First-principles data

compound; space group; case; method; remark; result
an adatom of Au on free-standing monolayer 2H-WTe2; -; -; HSE; not checked against measurements; formation energy when neutral (from fcc Au) 2.20 eV
gas-phase reaction BBr3(NH3) → BBr3 + NH3; -; -; a collision-limit estimate on ωB97M(2)//PBE0-D3(BJ); not checked against measurements; "log10 of an upper bound on the high-pressure rate constant in s⁻¹ (200 °C) 5.4; log10 of an upper bound on the high-pressure rate constant in s⁻¹ (300 °C) 7.6; log10 of an upper bound on the high-pressure rate constant in s⁻¹ (400 °C) 9.1"
gas-phase dissociation PMe2(NEt2)⁺ → PMe2⁺ + NEt2; -; -; ωB97M-V//ωB97X-D3(BJ); not checked against measurements; dissociation energy at 0 K 3.68 eV
CF3COOH adsorbed on bare Cu2O(111); -; coverage 0.81 per nm², intact; r²SCAN+rVV10; at best metastable, as a reacted form is lower in r2SCAN+rVV10; "shortest bond from adsorbate O to surface Cu 1.91 Å; largest change in C-O bond length on adsorption 0.026 Å; largest change in C-C bond length on adsorption -0.008 Å; largest change in C-F bond length on adsorption -0.005 Å"
gaseous triethylantimony (SbEt3); -; Sb atom (bonded to 3 C), free gas-phase molecule; r²SCAN ΔSCF on r²SCAN+rVV10 geometries; its lab check passed, but lacked some of these elements; "core-level Sb 3d5/2 binding-energy shift (relative to Sb bonded to 3 H in gaseous SbH3) -1.61 eV; initial-state part of the Sb 3d5/2 shift (relative to Sb bonded to 3 H in gaseous SbH3) -0.84 eV; final-state (screening) part of the Sb 3d5/2 shift (relative to Sb bonded to 3 H in gaseous SbH3) -0.77 eV"
wz-GaN with a cation-site Y concentration of 16.7%; -; (0001) growth plane, 0% biaxial strain, disorder represented by a single quasi-random Ga₄₀Y₈N₄₈ supercell; r²SCAN; not checked against measurements; electromechanical coupling kt² 5.0 %
wurtzite Al0.75Sc0.25N with Zn on 4.17% of the cation sites and O on 4.17% of the anion sites; -; stress-free, one quasi-random Al34Sc12Zn2N46O2 cell; r²SCAN+rVV10; this method missed its lab check; electromechanical coupling kt² 16.1 %
clean (111) facet of Cu; -; "reaction [C11H19O2]* + Hf(NMe2)4 → NMe2* + [C11H19O2]Hf(NMe2)3* (Hf(NMe2)4 = tetrakis(dimethylamido)hafnium) at a full inhibitor layer of 2,2,6,6-tetramethyl-3,5-heptanedione (enol) (bound by Hthd → C11H19O2* + ½ H2; 1.3 per nm²), 1.48 nm² supercell"; r²SCAN+rVV10; "not checked against measurements; a product has no bond to the surface, and might desorb"; reaction energy (from the separated reactants to the adsorbed products) -2.02 eV
gaseous AsCl2(NHtBu); -; name: (tert-butylamino)dichloroarsine; ωB97M-V//ωB97X-D3(BJ); the ion is at best metastable; change in the cation's energy on relaxing from the neutral's geometry -0.64 eV
bare C54-TiSi2(001); -; "MoCl5 adsorbed on a full inhibitor layer of butanethiol (bound by BuSH → C4H9S* + H*; 5.1 per nm²), less one molecule per cell,, 1.57 nm² cell"; transition-state theory on r²SCAN+rVV10; "not checked against measurements; the slab has a lower form; with estimated vibrations"; "Arrhenius activation energy of molecular desorption (400 °C) 2.11 eV; log10 of the prefactor of molecular desorption in s⁻¹ (400 °C) 17.4; log10 of the rate constant of molecular desorption in s⁻¹ (250 °C) -2.9; log10 of the rate constant of molecular desorption in s⁻¹ (400 °C) 1.7; log10 of the rate constant of molecular desorption in s⁻¹ (550 °C) 4.5"
transition state for gas-phase addition of CH₃OH to RuO₄ to form RuO₃(CH₃O)(OH); -; via the spin-singlet route; ωB97X-D3(BJ); -; "magnitude of the imaginary frequency 1105 cm-1; total Hirshfeld charge on the first reactant's atoms 0.05 e"
aqueous conversion of [Co(C4H3O6)(H2O)3]⁻ (octahedral, quartet, ligand bound by 1 alcohol O, 1 alcohol OH and 1 carboxyl O, protonated at coordinated alcohol O) to [Co(C4H3O6)(H2O)4]⁻ (octahedral, quartet, ligand bound by 1 alcohol O and 1 alcohol OH, protonated at coordinated alcohol O); -; "balanced by liquid water; ligand, in any protonation state: L-tartrate"; PBE0-D3(BJ)/SMD//B3LYP-D4 with no outer waters; not checked against measurements; standard Gibbs energy change at 25 °C 12.4 kJ/mol
stepped Si(001)-(2×1) with rebonded SB steps, H-terminated except at the reaction site; -; reaction GeCl4(g) → GeCl3* + Cl* (dissociative adsorption) at two neighbouring rebonded atoms at a step's foot (bare Si and bare Si), 4.73 nm² surface cell; transition-state theory on HSE06-D3(BJ)//r²SCAN+rVV10; "r2SCAN+rVV10 missed its lab check on barriers; a lower path may exist"; "log10 of the rate of crossing the barrier in s⁻¹ (from the gas at 1 Torr, per free site, 600 °C) 4.2; log10 of the rate of crossing the barrier in s⁻¹ (from the gas at 1 Torr, per free site, 800 °C) 3.8; log10 of the rate of crossing the barrier in s⁻¹ (from the gas at 1 Torr, per free site, 1000 °C) 3.6; log10 of the rate constant of crossing the barrier in s⁻¹ (from the adsorbed state, 400 °C) 11.7; log10 of the rate constant of crossing the barrier in s⁻¹ (from the adsorbed state, 600 °C) 11.9; log10 of the rate constant of crossing the barrier in s⁻¹ (from the adsorbed state, 800 °C) 11.9"
gas-phase ion-pair formation e⁻ + InH2(hmds) → InH2⁺ + hmds⁻ + e⁻; -; hmds: bis(trimethylsilyl)amido; r²SCAN-D4//ωB97X-D3(BJ); not checked against measurements; thermochemical threshold energy at 0 K 7.60 eV
V6O13; C2/m; -; r²SCAN+rVV10//rev-vdW-DF2; "not checked against measurements; its phonons are doubtful; open d shells are described poorly without a U"; "harmonic free energy of formation at 200 °C (from solid V and O2 gas at 1 bar) -2.319 eV/atom; harmonic free energy of formation at 300 °C (from solid V and O2 gas at 1 bar) -2.256 eV/atom; harmonic free energy of formation at 400 °C (from solid V and O2 gas at 1 bar) -2.194 eV/atom"
amorphous mixed oxide of indium, gallium and zinc in the atomic proportions 4:2:3; -; metal atom (of those within 4 Å) whose 1s level changes most at an O vacancy (charge +2); r²SCAN; "such values missed their lab check; a learned potential made the glass; some sites aren't minima in HSE06; some sites include a lasting rearrangement of the glass"; "size of the quadrupole coupling C_Q of ⁶⁷Zn (mean over 11 sites where that is Zn) 35.7 MHz; size of the quadrupole coupling C_Q of ⁶⁷Zn (lowest of 11 sites where that is Zn) 12.2 MHz; size of the quadrupole coupling C_Q of ⁶⁷Zn (highest of 11 sites where that is Zn) 59.6 MHz; scatter (1σ) of the size of the quadrupole coupling C_Q of ⁶⁷Zn (over 11 sites where that is Zn) 15.2 MHz; size of the quadrupole coupling C_Q of ⁶⁷Zn (mean over the 3 sites where it's bonded to 3 O) 54.2 MHz; size of the quadrupole coupling C_Q of ⁶⁷Zn (mean over the 8 sites where it's bonded to 4 O) 28.8 MHz"
InGaZnO₄ (IGZO); P2/m, #10; nearest-neighbor Li(Zn)–N(O) pair, Ga and Zn ordered in rows, charge +3, spin 1/2, on the O site with 2 Ga and 2 Zn at a mean 1.99 Å, about C1 symmetry, nucleus: Zn with 4 O at 1.93 to 2.16 Å, 3.01 Å from the atom with the most spin; HSE; the isotropic part lacks core polarization; "isotropic ⁶⁷Zn hyperfine coupling a -1.17 MHz; axial ⁶⁷Zn hyperfine coupling b (A∥ = a + 2b) 0.27 MHz"
gaseous MnI2; -; name: manganese diiodide; CCSD(T)//ωB97X-D3(BJ); "not checked against measurements; includes a large, rough spin-orbit shift"; vertical ionization energy 9.40 eV
amorphous mixed oxide of indium, gallium and zinc in the atomic proportions 3:1:1; -; O atom (bonded to 3 In and 1 Ga at 1.95 to 2.18 Å), non-defective cell, melt-quench realization 3; r²SCAN; "such values missed their lab check; a learned potential made the glass"; "quadrupole coupling C_Q of ¹⁷O 2.35 MHz; field-gradient asymmetry η 0.71"
isolated neutral Cr–Os diatomic system; -; state: lowest found, energy reference: free atoms; scalar-relativistic Hartree-Fock; not checked against measurements; "interaction energy (0.7 Å apart) 693.0 eV; interaction energy (0.8 Å apart) 390.0 eV; interaction energy (0.9 Å apart) 226.6 eV"
B solute at the (202̄1)[12̄10] symmetrical tilt grain boundary in hcp Ru; -; areal solute density 1/0.72 nm⁻²; r²SCAN; "not checked against measurements; the host has moments that may be an artifact"; free-surface segregation energy from an interstitial site in bulk Ru (negative if bound) (solute at its most stable site on either fracture surface) -2.15 eV
dimer-to-monomer reaction (InH₃)2 → InH₃ + InH₃ in the vapor phase; -; -; r²SCAN-D4//ωB97X-D3(BJ); not checked against measurements; bond dissociation energy at 0 K 1.03 eV
*CCCHO → *CCCO + *H over Rh(211); -; -; optB88-vdW//rev-vdW-DF2; not checked against measurements; reaction energy (each species adsorbed separately) -0.38 eV
dissociative electron attachment to gas-phase CF₃CH=CF₂ forming CF₃CCF₂⁻ + H; -; parent molecule: 1,1,3,3,3-pentafluoropropene; CCSD(T)//ωB97X-D3(BJ); not checked against measurements; thermochemical threshold energy at 0 K 2.05 eV
VOBr⁻ + Br dissociation channel of electron attachment to an isolated VOBr₂ molecule; -; -; CCSD(T)//ωB97X-D3(BJ); "not checked against measurements; some of this molecule's thresholds have a large triples correction"; thermochemical threshold energy at 0 K 1.77 eV
amorphous Si₃N₄ with NH₂ and NH surface densities of 4.3 and 4.3 nm⁻²; -; etch step (*N)2(*NH)Si(NH2) + HF(g) → (*N)2(*NH)SiF + NH3(g) (HF replacing NH2, with a neighbouring group of the surface as the proton's relay), scission of the 1.71 Å bond at the Si with starting Si-N bonds of 1.71, 1.71, 1.81 and 1.85 Å, in-plane cell area 1.16 nm²; rev-vdW-DF2//r²SCAN+rVV10; "r2SCAN+rVV10 missed its lab check on barriers; its edge-sharing tetrahedra may be unusually reactive; one patch of a glass that a learned potential made; one site of one small amorphous model; other bonds change too; the surface is metastable, as it has a lower form"; "activation barrier (from an intermediate) 1.20 eV; transition-state energy (relative to the separated reactants) 0.28 eV; reverse barrier (from an intermediate) 1.48 eV"
amorphous mixed oxide of indium, gallium and zinc in the atomic proportions 2:1:3; -; Zn atom (bonded to 4 O at 1.93 to 2.00 Å), non-defective cell, melt-quench realization 2; HSE06 on r²SCAN geometries; "such values missed their lab check; a learned potential made the glass"; quadrupole coupling C_Q of ⁶⁷Zn 24.0 MHz
gas-phase reaction IrCp(CO)2 → Ir(CO)2 + Cp; -; -; a collision-limit estimate on PBE0-D3(BJ) with Lindemann falloff; "not checked against measurements; spin-orbit coupling is treated only roughly"; log10 of an upper bound on the rate constant in s⁻¹ (300 °C, in 100 Pa of N2) -16.6
gaseous TaCl5(AsH3); -; name: (arsine)pentachlorotantalum; ωB97M-V//ωB97X-D3(BJ); -; "Ta 5d share of the extra electron's orbital in the relaxed anion 67 %; Cl 3p share of the extra electron's orbital in the relaxed anion 25 %; share of the extra electron's orbital in the relaxed anion that lies outside the free atoms' occupied shells 6 %; root-mean-square radius of the extra electron's orbital in the relaxed anion 1.8 Å"
reactant complex of the gas-phase abstraction Cu(dmap)2 + H → Cu(CH3N(CH2)CH2CH(CH3)O)(dmap) + H2; -; "singlet; dmap: 1-dimethylamino-2-propoxide"; r²SCAN-D4//ωB97X-D3(BJ); not checked against measurements; enthalpy at 298 K relative to the separated reactants -107.3 kJ/mol
Al₂O₃(0001) (α phase, clean surface); -; "Al atom (in C4H10AlO; bonded to O and C, and to 3 O of the surface) of reacted AlMe2(OiPr) (split into C4H10AlO (on Al and O) and CH3 (on Al)), surface coverage 0.73 nm⁻²"; PBEsol ΔSCF on r²SCAN+rVV10 geometries; "its lab check passed, but had no case like this; its calibration, in a metal, may not carry over; other products may be lower"; core-level Al 2p3/2 binding energy (from the vacuum level of the adsorbate-free surface, calibrated to one measured line) 79.75 eV
MoH_ads → Mo_ads + H_ads on Mo₅Si₃(110), Si-terminated; -; -; RPBE//rev-vdW-DF2; "the saddle has no imaginary mode on a rigid slab; DFT didn't follow the whole path; the top lies below the separated reactants or products"; activation barrier from the adsorbed reactant 0.02 eV